[PBEsol+D3(BJ)] Bi2SnBa, slab cut parallel to the (001) plane, ca. 9 Å thick, in the ordered crystal's own setting, outermost Bi sites occupied by As (remark: doubtful: the cells may differ in a second way, such as a distortion that only some of them made, so their differences needn't come from the stated change): N(E) within ~0.2 eV of E_F = 0.595 states/eV per atom